a-InGaZnO4 at a low density of 4.75 g/cm³, In atom (neighbours O at 2.09, 2.18, 2.21, 2.29 and 2.29 Å; nearest metal Ga at 2.96 Å; 1.85 Å from the defect) at an O vacancy (charge +2; the missing O was bonded to 2 In and 1 Ga; nearest metals In at 1.9 Å, In at 2.5 Å, Ga at 2.7 Å, Ga at 3.4 Å and In at 3.8 Å) by HSE06 ΔSCF on r²SCAN geometries (remark: not checked against measurements; a learned potential made the glass; without the cell's charged background, about 0.2 eV higher per unit of positive charge) => core-level In 3d binding-energy shift (relative to its element's mean in the defect-free film) 1.17 eV
the gas-phase reaction Cu(EtCp) → Cu + EtCp by ωB97M(2)//PBE0-D3(BJ) (remark: not checked against measurements) => bond dissociation enthalpy at 298 K 240.6 kJ/mol
an isolated pair of neutral Sb and W atoms, lowest electronic state found, relative to the separate atoms by scalar-relativistic LDA (remark: not checked against measurements) => interaction energy (0.4 Å apart) 8240.6 eV, interaction energy (0.45 Å apart) 5687.0 eV, interaction energy (0.5 Å apart) 4051.1 eV, interaction energy (0.6 Å apart) 2206.8 eV, interaction energy (0.7 Å apart) 1260.1 eV, interaction energy (0.8 Å apart) 740.0 eV
polar orthorhombic hafnium(IV) oxide (Pca21, #29), interstitial tin (Sn_i) diffusion, path: the lowest for long-range travel along one line, charge 0 by r2SCAN (remark: a rival form or path lies close; not checked against measurements) => migration volume (positive if pressure raises the barrier) -1.9 Å³, slope of the migration barrier with tensile biaxial strain in the (001) plane 30 meV/%, slope of the migration barrier with tensile strain under uniaxial stress along [100] -9 meV/%
clean NiAl(110), surface Ni atom (bonded to H, 6 Al and 4 Ni, and to Si of the adsorbate; level with the adsorbate-free surface's top heavy atom; one of 2 alike) beside intact adsorbed SiH4, coverage 1.08 × 10¹⁴ cm⁻² by PBEsol ΔSCF on r²SCAN+rVV10 geometries (remark: its lab check passed, but had no case like this; partly dissociated, with a bond stretched by over 18%) => core-level Ni 2p3/2 binding energy (from the Fermi level, calibrated to one measured line) 853.34 eV, core-level Ni 2p3/2 binding-energy shift (relative to the substrate's own line) 0.46 eV
adsorbate-free Ru (0001) facet, C atom (in C6H18HfN3; bonded to 3 H and N; C-N 1.44 Å) of the adsorbed product of the step Hf(NMe2)4 → Hf(NMe2)3* + NMe2*, coverage 0.99 × 10¹⁴ cm⁻² by PBEsol ΔSCF on r²SCAN+rVV10 geometries (remark: not checked against measurements; the product may have lower forms; the hole is probably overscreened in this small cell; a charge-transfer final state, so the main line may lie higher) => core-level C 1s binding-energy shift (relative to C bonded to 3 H and N in gaseous Hf(NMe2)4, after adding the adsorbate-free surface's work function) -0.17 eV
cubic LiPt2 (Fd-3m, #227), r2SCAN-optimized geometry by PBEsol + Boltzmann transport with a constant mean free path (remark: the same calculation in r2SCAN missed its lab check) => ordinary weak-field Hall coefficient at 295 K (negative if electron-like) 1.67 ×10⁻¹⁰ m³/C
diamond cubic elemental silicon, indium-vacancy complex, ground-state configuration in each charge state by HSE06 (remark: the spin is unsure) => transition level above valence band (0/-1) 0.59 eV, pressure coefficient of the transition level's height above the valence band (0/-1) 1 meV/GPa, pressure coefficient of the transition level's depth below the conduction band (0/-1) -19 meV/GPa
amorphous SiO2 bearing 4.1 OH groups per square nanometer, surface O atom (bonded to Si, and to Hf of the adsorbate; accepting an H bond from O; 0.6 Å below the adsorbate-free surface's top heavy atom; one of 2 alike) beside the adsorbed product of the step O-H* + O-Hf(C5H5)(NMe2)2* → (O)2Hf(C5H5)(NMe2)* + HNMe2 (earlier: HfCp(NMe2)3 binds at O-H and loses NMe2 as HNMe2), coverage 0.69 × 10¹⁴ cm⁻² by r²SCAN ΔSCF on r²SCAN+rVV10 geometries (remark: its lab check passed, but had no case like this; one small patch, and a learned potential made the glass; the surface is metastable, as it has a lower form; the product may have lower forms) => core-level O 1s binding energy (from the vacuum level of the adsorbate-free surface, calibrated to one measured line) 537.19 eV, core-level O 1s binding-energy shift (relative to the substrate's own line) -1.02 eV, initial-state part of the O 1s shift (relative to the substrate's own line) -0.42 eV, final-state (screening) part of the O 1s shift (relative to the substrate's own line) -0.60 eV
reaction Mo((CH3)3CN)2(N(CH3)2)2* + O* → Mo((CH3)3CN)2(CH3NCH2)(N(CH3)2)* + OH* on Mo(110) precovered with 9.1 O per nm², 1.75 nm² surface supercell by r²SCAN+rVV10//rev-vdW-DF2 (remark: the same calculation in rev-vdW-DF2 missed its lab check on clean surfaces' barriers; the clean surface's cell may differ in width) => energy of the transition state less that on the clean surface, both relative to the gas 2.16 eV
P21/c ZrO2 with 6.25% Sr on the cation sublattice, 3.12% compensating vacancies on the O sublattice and sequential dopant filling of adjacent (010) cation planes (indexed in the polar cell), fully relaxed Zr30Sr2O62 supercell by PBEsol (remark: not checked against measurements) => mean optical permittivity 5.17
tetragonal P42/nmc Hf0.5Zr0.5O2 with Gd substituting 6.25% of the cation sites and charge-compensating vacancies on 1.56% of the O sites, epitaxially strained to the (001) plane of the polar phase at -1% biaxial strain, in its own lowest-energy orientation, single Hf15Zr15Gd2O63 SQS by LDA (remark: not checked against measurements; the tetragonal cell is distorted, and is tetragonal only on average) => shortest edge of the pseudocubic cell 4.965 Å, middle edge of the pseudocubic cell 5.056 Å, longest edge of the pseudocubic cell 5.161 Å
β-trisilicon tetranitride (P63/m, #176), complex formed by oxygen at an interstitial site and a boron-on-silicon substitution, charge -1, atom: B with 4 N at 1.57 to 1.65 Å, part of the defect by r2SCAN => Bader charge of B (ground state) 2.23 e
amorphous TiO2 (4.1 OH per nm²) with Ru(tmm)(CO)3 chemisorbed as O-Ru(CO)3(tmm·H)* via H transfer from O-H* to the tmm ligand, reaction Ru(CO)3(tmm·H)* + H2 → RuH(CO)3(tmm·H)* + H* (with that H on an atom that held the fragment, and then RuC7H8O3 leaves to the gas), supercell area 1.46 nm², p_gas = 10 Pa by transition-state theory on ωB97M-V//r²SCAN+rVV10 (remark: not checked against measurements; one patch of a glass that a learned potential made) => Arrhenius activation energy of desorption of the gaseous product (250 °C) 0.84 eV, log10 of the rate constant of desorption of the gaseous product in s⁻¹ (250 °C) 10.4
freestanding (101)-oriented tetragonal HfO2 (P42/nmc) thin film with a thickness of 6 cation layers, orientation given for a 3.6 × 3.6 × 5.2 Å bulk cell, uncapped, calcium doping in the second cation plane, 1 Ca in place of Hf with 1 oxygen vacancy per 45 Å² cell by r²SCAN on r²SCAN+rVV10 geometries (remark: the same calculation in r2SCAN+rVV10 missed its lab check; the doped film is only metastable; the doped film is only metastable with the dopants in the middle) => segregation energy from the film's middle (negative if favorable) -0.809 eV per Ca
Al–amidinate cleavage in adsorbed [MeC(NMe)2]AlI yielding surface-bound AlI and MeC(NMe)2 fragments on Al/Co-terminated CoAl(110), Me-amd: N,N'-dimethylacetamidinate by harmonic transition-state theory on RPBE//rev-vdW-DF2 (remark: a bond is so stretched that an adsorbate may be little more than its pieces; the barrier may be far too high, as the path may not begin at the reactant's lowest pose) => log10 of the forward rate constant in s⁻¹ (200 °C) -4.8, log10 of the forward rate constant in s⁻¹ (300 °C) -2.2, log10 of the forward rate constant in s⁻¹ (400 °C) -0.4